Simulation summary

Sr3H4S5 [P-3m1] / r²SCAN+rVV10 / calculated VBM–CBM gap: 3.5 eV